* ScB2C in Pbam, no. 55: r2SCAN meta-GGA Fermi-level DOS projected onto Sc 3d orbitals (per eV per Sc atom) 0.45, Fermi-level DOS projected onto B 2p orbitals (per eV per B atom) 0.11, Fermi-level DOS projected onto C 2p orbitals (per eV per C atom) 0.078
* V2Ru3Pt in I41/amd: r2SCAN meta-GGA Fermi-level DOS projected onto V 3d orbitals (per eV per V atom) 1.26, Fermi-level DOS projected onto Ru 4d orbitals (per eV per Ru atom) 1.09, Fermi-level DOS projected onto Pt 5d orbitals (per eV per Pt atom) 0.52
* Ru2La3Si4 in C2/m, no. 12: r2SCAN meta-GGA Fermi-level DOS projected onto La 5d orbitals (per eV per La atom) 0.68, Fermi-level DOS projected onto La 4f orbitals (per eV per La atom) 0.091, Fermi-level DOS projected onto Ru 4d orbitals (per eV per Ru atom) 0.69, Fermi-level DOS projected onto Si 3p orbitals (per eV per Si atom) 0.29
* Ba4GeI3 in P2/c: r2SCAN+rVV10 Fermi-level DOS projected onto Ba 5d orbitals (per eV per Ba atom) 0.60, Fermi-level DOS projected onto Ge 4s orbitals (per eV per Ge atom) 0.001, Fermi-level DOS projected onto Ge 4p orbitals (per eV per Ge atom) 0.12, Fermi-level DOS projected onto I 5p orbitals (per eV per I atom) 0.027